r²SCAN run on Ba2Cu4GaGe3 (P-4m2) finished: formation enthalpy = -0.30 eV per atom
r²SCAN run on CaMg2Pd2Ge2 (R-3m) finished: Mg quadrupolar coupling magnitude = 3.60 MHz, highest ν_NQR(Mg) = 1.08 MHz, palladium electric field gradient (V_zz) = 3.42 ×10²¹ V/m², η_Q(Pd) = 0.00, Pd quadrupolar coupling magnitude = 54.6 MHz, highest ν_NQR(Pd) = 16.4 MHz
r2SCAN+rVV10 run on K2U2TiTe6 (C2/m) finished: total magnetic moment per atom = 0.55 μ_B/atom
HSE run on ordered Sr2FeW0.5Mo0.5O6 (P-1) finished: theoretical E_g = 0.30 eV
r²SCAN run on La4Ni3Ge (Pmm2) finished: stiffness matrix element C44 = 21.3 GPa, stiffness matrix element C55 = 10.0 GPa, stiffness matrix element C66 = 24.9 GPa
r2SCAN + spin-orbit coupling run on ScInSnBr6 (P312) finished: magnitude of the valence-band spin splitting = 60 meV, valence-band spin-splitting coefficient α = 0.27 eV Å, SOC-induced conduction-band spin splitting = 13 meV
r2SCAN+rVV10 run on Ac2SeS2 (P-3m1) finished: average net Bader charge per Ac atom = 2.06 e, average net Bader charge per Se atom = -1.40 e, average net Bader charge per S atom = -1.36 e
r2SCAN+U run on La2MgMoO6 (P21/c) finished: Curie–Weiss temperature = -1.3 K